Calculations on Li<sub>2</sub>SrCr<sub>2</sub>Se<sub>5</sub> (space group #11) with r²SCAN yield an enthalpy of formation of -1.31 eV/atom.

With r2SCAN+U, we obtain for Fe<sub>2</sub>F<sub>7</sub> (space group #148) an enthalpy of formation of -2.30 eV/atom.

With r2SCAN+rVV10, we obtain for rock salt PbSe an enthalpy of formation of -0.67 eV/atom. In experiments on it, the formation enthalpy is -102.9 kJ/mol (298 K).

Calculations on BaInNb<sub>2</sub>N<sub>5</sub> (space group #4) with r²SCAN yield an enthalpy of formation of -0.85 eV/atom.

With r²SCAN, we obtain for CaTi<sub>2</sub>Te<sub>5</sub> (space group #2) an enthalpy of formation of -1.05 eV/atom.

Calculations on Mg3NiSb (space group Pnma) with r2SCAN+rVV10 yield an enthalpy of formation of -0.13 eV/atom.

Calculations on Zr<sub>3</sub>Mo<sub>5</sub>N<sub>3</sub> (space group #123) with r²SCAN yield an enthalpy of formation of -1.05 eV/atom.

With r²SCAN, we obtain for Fe<sub>2</sub>SnGe (space group #166) an enthalpy of formation of 0.25 eV/atom.

Calculations on Mg<sub>4</sub>HfN<sub>4</sub> (space group #58) with r2SCAN+rVV10 yield an enthalpy of formation of -1.23 eV/atom.

Calculations on SnTc2O6 (space group P42/mnm) with HSE yield an enthalpy of formation of -1.60 eV/atom.

With r²SCAN, we obtain for LiMn<sub>4</sub>Ru<sub>2</sub>Pt<sub>4</sub>Cu (space group #123) an enthalpy of formation of -0.28 eV/atom.

Calculations on CsSrFe₃O₆ (space group #4) with r2SCAN+U yield an enthalpy of formation of -2.03 eV/atom.

With r2SCAN+rVV10, we obtain for BiRhRuO<sub>6</sub> (space group #7) an enthalpy of formation of -1.16 eV/atom.

Calculations on BaSr<sub>2</sub>Fe<sub>4</sub>Ru<sub>2</sub>Ge<sub>6</sub> (space group #139) with r²SCAN yield an enthalpy of formation of -0.34 eV/atom.

Calculations on Nb<sub>5</sub>B<sub>3</sub> (space group #10) with r²SCAN yield an enthalpy of formation of -0.64 eV/atom.

Calculations on PtIrBr7 (space group C2/m) with r2SCAN+rVV10 yield an enthalpy of formation of -0.34 eV/atom.